Computed values

amorphous MoO3 with 4.1 OH per nm² (a model of molybdenum's native oxide), reaction MoCl5 → MoCl4* + Cl* at a full inhibitor layer of (dimethylamino)trimethylsilane (bound by SiMe3(NMe2) + H* → SiC3H9* + C2H7N; 2.7 per nm²), less one molecule per cell,, 1.46 nm² cell, gas at 10 Pa | transition-state theory on rev-vdW-DF2//r2SCAN+rVV10 (remark: not checked against measurements; a structure isn't fully relaxed; a surface atom is drawn up, over an unknown barrier; from a constrained structure, not a true saddle; one patch of a glass that a learned potential made; with estimated vibrations) | base-10 logarithm of the unimolecular rate constant from the adsorbed state in s⁻¹ at 400 °C 4.4
O-precovered Ru(0001) (θ = 0.25 ML, hcp hollows, 2×2 structure), reaction Hf(NMe2)4 → C8H23HfN4* + H* (by C-H scission, on the surface's metal atoms; Hf(NMe2)4 = tetrakis(dimethylamido)hafnium) at a full inhibitor layer of (dimethylamino)trimethylsilane (bound by SiMe3(NMe2) → SiC3H9* + C2H6N*; 1.1 per nm²), less one molecule per cell,, in-plane cell area 1.76 nm², pressure of the gas 10 Pa | transition-state theory on optB88-vdW//r2SCAN+rVV10 (remark: not checked against measurements; with estimated vibrations) | Arrhenius Ea of the reaction from the adsorbed state at 250 °C 0.79 eV | base-10 logarithm of the unimolecular rate constant from the adsorbed state in s⁻¹ at 250 °C 5.5 | log10(k_−1/s⁻¹) for the reverse step at 250 °C 6.3 | lg of the reactive collision probability at the surface at 250 °C 0.0
Cu(111) (clean surface), bis(cyclopentadienyl)dimethylhafnium adsorbed on a full inhibitor layer of pyridine (bound by pyridine → C5H4N* + ½ H2; 4.7 per nm²), cell footprint 1.48 nm² | r2SCAN+rVV10 (remark: not checked against measurements) | energy change on adsorption of the intact molecule (negative if bound) -0.62 eV
low-cristobalite SiO2(101) carrying 4.9 surface-bound OCH3 species per nm², reaction OMe* + HfCl4 → Cl* + HfCl3(OMe), cell footprint 1.63 nm² | r2SCAN+rVV10 | product-state length of the newly formed Cl–Si bond 2.03 angstrom
amorphous WO3 with 4.1 OH per nm² (a model of tungsten's native oxide), reaction [C4H9O3P]H* + MoO2Cl2 → [C4H9O3P]MoO2Cl* + HCl at a full inhibitor layer of butylphosphonic acid (bound by BuPO3H2 + OH* → PC4H10O3* + H2O; 1.4 per nm²), less one molecule per cell,, 1.46 nm² cell | optB88-vdW//r2SCAN+rVV10 (remark: not checked against measurements; a lower path may exist; from a constrained structure, not a true saddle; one patch of a glass that a learned potential made; the products lie above the transition state) | TS energy relative to separated reactants -0.22 eV
pristine TiN(100), reaction [C12H28NSi]* + Ru(EtCp)2 → EtCp* + [C12H28NSi]Ru(EtCp)* (Ru(EtCp)2 = bis(ethylcyclopentadienyl)ruthenium) at a full inhibitor layer of (dimethylamino)dimethyl(octyl)silane (bound by SiMe2(nOct)(NMe2) → SiC12H28N* + ½ H2; 1.1 per nm²), less one molecule per cell,, in-plane cell area 1.78 nm², pressure of the gas 10 Pa | transition-state theory on optB88-vdW//r2SCAN+rVV10 (remark: not checked against measurements; from a constrained structure, not a true saddle; its electronic state is in doubt; with estimated vibrations) | base-10 logarithm of the unimolecular rate constant from the adsorbed state in s⁻¹ at 250 °C -35.1
W(110) (clean surface), reaction MoO2(acac)2 → C10H13MoO6* + H* (by C-H scission; MoO2(acac)2 = bis(acetylacetonato)dioxomolybdenum) at a full inhibitor layer of (dimethylamino)trimethylsilane (bound by SiMe3(NMe2) → SiC5H14N* + ½ H2; 2.0 per nm²), less one molecule per cell,, in-plane cell area 1.48 nm², pressure of the gas 10 Pa | transition-state theory on rev-vdW-DF2//r2SCAN+rVV10 (remark: not checked against measurements; with estimated vibrations) | log₁₀ of the net reaction rate per surface site (s⁻¹) at 150 °C, side reactions ignored 4.2 | log₁₀ of the net reaction rate per surface site (s⁻¹) at 250 °C, side reactions ignored 4.1 | log₁₀ of the net reaction rate per surface site (s⁻¹) at 350 °C, side reactions ignored 4.1
bare C54-TiSi2(001), reaction Ru(C6H6)(chd) → Ru(C6H6)* + chd* (Ru(C6H6)(chd) = (benzene)(1,3-cyclohexadiene)ruthenium), 1.57 nm² cell | rev-vdW-DF2//r2SCAN+rVV10 (remark: r2SCAN+rVV10 missed its lab check on barriers; from a constrained structure, not a true saddle; the adsorbed molecule has a nearly broken bond; the slab has a lower form) | ETS − EIS, with the adsorbed state as initial state (IS) 0.89 eV
wurtzite CoO(0001) with 5.7 bridging OH per nm² (a model of cobalt's native oxide), tetrakis(dimethylamido)hafnium adsorbed on a full inhibitor layer of butylphosphonic acid (bound by BuPO3H2 → PC4H10O3* + H*; 2.8 per nm²), 1.40 nm² cell | transition-state theory on r2SCAN+rVV10 (remark: not checked against measurements; with estimated vibrations) | molecular desorption activation energy from the local Arrhenius slope at 250 °C 0.87 eV | log10 of the prefactor of molecular desorption in s⁻¹ at 250 °C 19.1 | decadic logarithm of the molecular desorption rate constant in s⁻¹ at 150 °C 8.8 | decadic logarithm of the molecular desorption rate constant in s⁻¹ at 250 °C 10.8 | decadic logarithm of the molecular desorption rate constant in s⁻¹ at 350 °C 12.1
amorphous HfO2 with 6.7 OH per nm², reaction O-H* + HfCp(OMe)3 → O-Hf(C5H5)(OMe)2* + MeOH (HfCp(OMe)3 = (cyclopentadienyl)trimethoxohafnium) at a full inhibitor layer of aniline (bound by aniline + OH* → C6H6N* + H2O; 4.2 per nm²), 1.19 nm² cell | r2SCAN+rVV10 (remark: not checked against measurements; a surface atom is drawn up, over an unknown barrier; one patch of a glass that a learned potential made) | energy change of reaction from isolated reactants to adsorbed products 0.76 eV | reaction energy between isolated reactants and isolated products 1.40 eV
hydroxylated monoclinic ZrO2(-111), with 4.5 bridging OH per nm², carrying the product of O-H* + Ru(EtCp)(dmpd) → O-Ru(EtCp)* + Hdmpd, reaction Ru(EtCp)* + H2 → RuH* + EtCpH, 1.33 nm² cell, gas at 10 Pa | transition-state theory on rev-vdW-DF2//r2SCAN+rVV10 (remark: not checked against measurements; a barrierless path may exist; from a constrained structure, not a true saddle; includes a rearrangement of the surface; with estimated vibrations) | base-10 logarithm of the unimolecular rate constant from the adsorbed state in s⁻¹ at 250 °C 10.6
Si(100)-(2×1) with one Si–OH and one Si–H per dimer and all Si–OH sites along the same edge of the row, HfCl4 adsorbed on a full inhibitor layer of (dimethylamino)trimethylsilane (bound by SiMe3(NMe2) + H* → SiC3H9* + C2H7N; 3.4 per nm²), cell footprint 1.18 nm² | optB88-vdW//r2SCAN+rVV10 (remark: not checked against measurements) | energy change on adsorption of the intact molecule (negative if bound) -0.43 eV
amorphous Si2N2O with 1.7 NH2, 3.4 OH and 3.4 NH per nm², reaction O-[C3H9Si]* + Ru(EtCp)2 → O-Ru(EtCp)* + [C3H9Si]EtCp (Ru(EtCp)2 = bis(ethylcyclopentadienyl)ruthenium) at a full inhibitor layer of (dimethylamino)trimethylsilane (bound by SiMe3(NMe2) + H* → SiC3H9* + C2H7N; 2.5 per nm²), less one molecule per cell,, 1.18 nm² cell, gas at 10 Pa | transition-state theory on HSE06-D3(BJ)//r2SCAN+rVV10 (remark: not checked against measurements; a higher saddle may lie on the way; from a constrained structure, not a true saddle; its edge-sharing tetrahedra may be unusually reactive; one patch of a glass that a learned potential made; the slab has a lower form; with estimated vibrations) | log₁₀ of the net reaction rate per surface site (s⁻¹) at 150 °C, side reactions ignored -44.5 | log₁₀ of the net reaction rate per surface site (s⁻¹) at 250 °C, side reactions ignored -36.3 | log₁₀ of the net reaction rate per surface site (s⁻¹) at 350 °C, side reactions ignored -30.7
Co(0001) (clean surface), reaction C2H3O2* + H2O → AcOH + OH* at a full inhibitor layer of acetic acid (bound by AcOH → C2H3O2* + ½ H2; 6.8 per nm²), cell footprint 1.47 nm² | rev-vdW-DF2//r2SCAN+rVV10 (remark: r2SCAN+rVV10 missed its lab check on layers' densities and losses; from a constrained structure, not a true saddle) | ETS − EIS, with the adsorbed state as initial state (IS) 0.52 eV | TS energy relative to separated reactants -0.02 eV
amorphous Al2O3 surface bearing 7.2 OH groups per nm², reaction O-[C3H9Si]* + InMe3 → O-InMe2* + [C3H9Si]Me (InMe3 = trimethylindium) at a full inhibitor layer of (dimethylamino)trimethylsilane (bound by SiMe3(NMe2) + H* → SiC3H9* + C2H7N; 2.7 per nm²), in-plane cell area 1.11 nm², pressure of the gas 10 Pa | transition-state theory on r2SCAN+rVV10 (remark: not checked against measurements; one patch of a glass that a learned potential made; the slab has a lower form; with estimated vibrations) | log₁₀ of the net reaction rate per surface site (s⁻¹) at 150 °C, side reactions ignored -14.3 | log₁₀ of the net reaction rate per surface site (s⁻¹) at 250 °C, side reactions ignored -11.7 | log₁₀ of the net reaction rate per surface site (s⁻¹) at 350 °C, side reactions ignored -10.0
pristine TiC(100), MoOCl4 adsorbed, cell footprint 1.21 nm² | r2SCAN+rVV10 | supercell dipole moment change due to adsorption, positive when the positive end points to the vacuum -0.93 e Å | ΔΦ 1.44 eV | zero-point energy correction to the adsorption energy 0.03 eV | harmonic entropy change of adsorption, ΔS_ads(250 °C, 1 bar) -207 J/(mol K)
disordered RuO2 on Ru(0001) with an OH density of 3.8 nm⁻² (ruthenium native-oxide model), reaction C4H12NOSi* + H* → C4H13NOSi at a full inhibitor layer of bis(dimethylamino)dimethylsilane (bound by SiMe2(NMe2)2 + H* → SiC4H12N* + C2H7N; 1.9 per nm²), cell footprint 1.57 nm² | transition-state theory on optB88-vdW//r2SCAN+rVV10 (remark: r2SCAN+rVV10 missed its lab check on layers' densities and losses; its electronic state is in doubt; one patch of a glass that a learned potential made) | forward activation energy from the Arrhenius equation at 250 °C 0.36 eV | log10 of the forward rate constant in s⁻¹ at 250 °C 8.0 | log10(k_−1/s⁻¹) for the reverse step at 250 °C 12.8 | −kB d ln k_des/d(1/T) of the gaseous product at 250 °C 1.66 eV | log10 of the desorption rate constant of the gaseous product in s⁻¹ at 250 °C 5.4
Mo(110) (clean surface), reaction MoF6 → MoF4* + F* + F* at a full inhibitor layer of butanethiol (bound by BuSH → C4H9S* + ½ H2; 5.9 per nm²), less one molecule per cell,, cell footprint 1.54 nm² | rev-vdW-DF2//r2SCAN+rVV10 (remark: not checked against measurements; the inhibitors move aside, over an unknown barrier) | energy change of reaction from isolated reactants to adsorbed products -3.03 eV
hydroxylated wurtzite ZnO(0001), with 5.6 bridging OH per nm², reaction [C6H5N]H* + Hf(NMe2)4 → [C6H5N]Hf(NMe2)3* + HNMe2 (Hf(NMe2)4 = tetrakis(dimethylamido)hafnium) at a full inhibitor layer of aniline (bound by aniline + OH* → C6H6N* + H2O; 4.9 per nm²), 1.44 nm² cell, gas at 10 Pa | transition-state theory on HSE06-D3(BJ)//r2SCAN+rVV10 (remark: not checked against measurements; from a constrained structure, not a true saddle; the polar slab has an unscreened field; with estimated vibrations) | base-10 logarithm of the unimolecular rate constant from the adsorbed state in s⁻¹ at 250 °C -66.5
H/Si0.5Ge0.5(100)-(2×1) (two H per dimer, one on each atom), reaction Ge-H* + Si3H8 → Ge-SiH2(SiH3)* + SiH4, in-plane cell area 1.22 nm², pressure of the gas 10 Pa | transition-state theory on ωB97M-V//r2SCAN+rVV10 (remark: r2SCAN+rVV10 missed its lab check on sticking probabilities; one random arrangement of the alloy; with estimated vibrations) | log₁₀ of the net reaction rate per surface site (s⁻¹) at 150 °C, side reactions ignored -21.5 | log₁₀ of the net reaction rate per surface site (s⁻¹) at 250 °C, side reactions ignored -17.5 | log₁₀ of the net reaction rate per surface site (s⁻¹) at 350 °C, side reactions ignored -14.7 | log₁₀ of the net reaction rate per surface site (s⁻¹) at 450 °C, side reactions ignored -12.7
clean NiSi(010) facet (space group No. 62 in the Pnma setting, shortest lattice vector b), reaction MoO2Cl2 → MoO2Cl* + Cl*, in-plane cell area 1.13 nm², pressure of the gas 10 Pa | transition-state theory on optB88-vdW//r2SCAN+rVV10 (remark: r2SCAN+rVV10 missed its lab check on sticking probabilities; a higher saddle may lie on the way; a structure isn't fully relaxed; includes a rearrangement of the surface; its electronic state is in doubt; the adsorbed molecule has a nearly broken bond; the path was followed in a higher electronic state; the saddle may be that of another motion; the slab has a lower form) | Arrhenius Ea of the reaction from the adsorbed state at 250 °C 1.16 eV | base-10 logarithm of the unimolecular rate constant from the adsorbed state in s⁻¹ at 250 °C 1.3 | log10(r_fwd / s⁻¹) per site at 250 °C, reverse reaction neglected 1.3
amorphous Si3N4 with 4.3×10¹⁴ cm⁻² NH2 and 4.3×10¹⁴ cm⁻² NH, tricarbonyl(trimethylenemethane)ruthenium adsorbed on a full inhibitor layer of 1,2-ethanedithiol (bound by ethanedithiol + NH2* → C2H5S2* + NH3; 3.4 per nm²), less one molecule per cell,, cell footprint 1.16 nm² | rev-vdW-DF2//r2SCAN+rVV10 (remark: not checked against measurements; one patch of a glass that a learned potential made; the reference layer relaxed to a lower form; the slab has a lower form) | energy change on adsorption of the intact molecule (negative if bound) -0.69 eV
bare cubic-phase TaN(100) with a distortion, MoO2Cl2 adsorbed on a full inhibitor layer of (dimethylamino)trimethylsilane (bound by SiMe3(NMe2) → SiC5H14N* + ½ H2; 1.9 per nm²), cell footprint 1.54 nm² | optB88-vdW//r2SCAN+rVV10 (remark: not checked against measurements; its electronic state is in doubt; the ideal slab's distortion is peculiar to this cell) | energy change on adsorption of the intact molecule (negative if bound) -5.33 eV
amorphous InGaZnO4 surface bearing 6.9 OH groups per nm², reaction O-H* + Hf(OtBu)4 → O-Hf(OtBu)3* + tBuOH (Hf(OtBu)4 = tetrakis(tert-butoxo)hafnium), in-plane cell area 2.33 nm², pressure of the gas 10 Pa | transition-state theory on ωB97M-V//r2SCAN+rVV10 (remark: r2SCAN+rVV10 missed its lab check on sticking probabilities; includes a rearrangement of the surface; one patch of a glass that a learned potential made; the adsorbed molecule has a nearly broken bond; the slab has a lower form) | Arrhenius Ea of the reaction from the adsorbed state at 250 °C 0.25 eV | base-10 logarithm of the unimolecular rate constant from the adsorbed state in s⁻¹ at 250 °C 9.3